Simulation summary

A lutetium-for-hafnium substitution paired with a sulfur-for-oxygen substitution in m-HfO₂ (charge 0, spin 1/2, on the O site with 3 Hf at a mean 2.08 Å, about C1 symmetry, nucleus: Hf with 6 O at 2.07 to 2.19 Å and 1 S at 2.46 Å, 2.46 Å from the atom with the most spin) was studied in DD-PBE0 on HSE06 geometries (remark: this charge is never the stable one; the isotropic part lacks core polarization), where its Hf-177 isotropic HFCC equals -13.4 MHz and its ¹⁷⁷Hf anisotropic hyperfine parameter b (A∥ = a + 2b) equals -0.70 MHz.